{"formula": "RbLi2Bi", "sg": "Pmmn", "case": "on the lattice of CsLi2Bi", "xc": "r2SCAN", "theoretical Eg [eV]": 0.43}
{"formula": "ordered Ga0.25Al0.75P0.75As0.25", "sg": "No. 156", "xc": "HSE06", "theoretical Eg [eV]": 2.26}
{"formula": "tungsten trifluoride", "sg": "No. 12", "case": "biaxial ε∥ = +1.6%, (001) plane", "xc": "HSE06", "theoretical Eg [eV]": 1.10}
{"formula": "SrCaIn2Sn8", "sg": "C2/m", "xc": "r2SCAN", "theoretical Eg [eV]": 0.00}